Computed values

At the SevenNet-l3i5 (machine-learned potential) level, Si substituting for Sb in Mn2Ni9Sb [P4/mmm] (1 in 4) shows a substitutional energy of -1.12 eV. According to HSE06, S on the Sb site in trigonal InSb [P3m1] (on 1 of 18 sublattice sites) (remark: doubtful) has a substitutional energy of 0.25 eV. At the PBEsol level, Ag on the In site in rocksalt InAs (on 1 of 16 sublattice sites) (remark: doubtful) shows a substitutional energy of 0.73 eV. At the r2SCAN level, Sb on the Te site in monoclinic InCuSTe [Cc] (on 1 of 8 sublattice sites) shows a substitutional energy of 1.06 eV. According to PBEsol, Hf on the Ta site (site 2 of 3) in trigonal TaZrC₂ [P3m1] (on 1 of 9 sublattice sites) has a substitutional energy of -0.69 eV. At the PET-OMat-S (machine-learned potential) level, As on the Sc site (site 1 of 2) in rhombohedral ScY₃O₆ [R3̄] (on 1 of 4 sublattice sites) shows a substitutional energy of 6.93 eV. According to PBEsol, Li on the Ga site (site 1 of 2) in monoclinic Ga₂S₃ [Cc] (on 1 of 24 sublattice sites) has a substitutional energy of 1.18 eV. According to PBEsol, Pt substituting for Cu in AuCuGa2O4 [P-6m2] (1 in 4) has a substitutional energy of 1.18 eV. According to PBEsol+D3(BJ), Hg substituting for Al in Ca4Al6O13 [I-43m] (1 in 12) (remark: doubtful: it includes the strain energy of another functional's geometry) has a substitutional energy of 9.00 eV. At the r2SCAN level, Ru on the Ni site in L12 Ni₃Si (on 1 of 24 sublattice sites) shows a substitutional energy of 0.93 eV. At the r²SCAN+D3(BJ) level, Hf substituting for Y in KYSiS4 [P21] (1 in 4) shows a substitutional energy of 2.88 eV. At the r2SCAN level, Al on the Si site in orthorhombic Ni₂Ta₂GeSi [Pmc2₁] (on 1 of 4 sublattice sites) shows a substitutional energy of 1.05 eV. At the MACE-MPA-0 (machine-learned potential) level, Pt on the Ni site in rhombohedral Ni₃Mg₂B [R3̄m] (on 1 of 12 sublattice sites) shows a substitutional energy of -0.89 eV. At the rVV10 level, Se on the S site (site 4 of 8) in trigonal WNbTa₂S₈ [P3m1] (on 1 of 32 sublattice sites) shows a substitutional energy of 0.66 eV. According to TM, N substituting for C (next to 5 Al) in Al4Zr2C5 [R-3m] (1 in 15) (remark: doubtful: it includes the strain energy of another functional's geometry) has a substitutional energy of -3.33 eV. At the PBEsol level, Se on the Sb site in a sheet of GeSbTe₃ (on 1 of 8 sublattice sites) shows a substitutional energy of 0.68 eV.